Simulation summary

MnS2O6F2 in P-3, neutral copper in an interstitial position, supercell of 33 atoms by HSE06 (remark: doubtful) -> theoretical widest gap near the Fermi level 2.947 eV, theoretical gap between filled and empty levels 2.756 eV, net spin moment of the cell 14 μB, largest spin moment on one atom 4.649 μB
cesium nickel arsenide Cs2NiAs2 in C2/c, substitutional phosphorus on the arsenic site, 1 in every 12 substituted by r2SCAN -> theoretical widest gap near the Fermi level 0.625 eV, theoretical gap between filled and empty levels 0.625 eV
silver cadmium aluminum oxide AgCd2AlO4 in I-42m by HISS+SOC -> theoretical widest gap near the Fermi level 2.195 eV, theoretical gap between filled and empty levels 2.195 eV
rubidium potassium rhodium fluoride Rb2KRhF6 in Fm-3m, substitutional thallium on the potassium site, 1 in every 4 substituted by HSE06 -> theoretical widest gap near the Fermi level 4.578 eV, theoretical gap between filled and empty levels 4.578 eV
YTl2BiS4 in P2/m by LDA -> theoretical widest gap near the Fermi level 0.377 eV, theoretical gap between filled and empty levels 0.377 eV
ZrSHCl in R3m, neutral sulfur-site vacancy, supercell of 28 atoms by HSE06+D3(BJ) -> theoretical widest gap near the Fermi level 1.647 eV, theoretical gap between filled and empty levels 0.995 eV
strontium phosphide SrP in P-62m, substitutional sulfur on the phosphorus site (site 1 of 2), 1 in every 18 substituted by HSE06 -> theoretical widest gap near the Fermi level 0.676 eV, theoretical gap between filled and empty levels 0.000 eV
PdGeS2Se in C2/m, Cl substituting for S (2-fold site), 1 in 12 by rVV10 -> theoretical widest gap near the Fermi level 0.690 eV, theoretical gap between filled and empty levels 0.000 eV